amorphous HfO₂ surface with an OH density of 6.7 nm⁻², reaction Hf(NMe2)4 → HfC8H24N4(H)* (in which the surface's O-H bond parts, with what it took from the surface in brackets; Hf(NMe2)4 = tetrakis(dimethylamido)hafnium) at a full inhibitor layer of p-toluidine (bound by toluidine + OH* → C7H8N* + H2O; 4.2 per nm²), slab cell with a surface area of 1.19 nm² | r2SCAN+rVV10 (remark: one patch of a glass that a learned potential made) | interatomic distance between the reacting nitrogen and hydrogen atoms at the transition state: 1.24 Å | interatomic distance between the reacting oxygen and hydrogen atoms at the transition state: 1.35 Å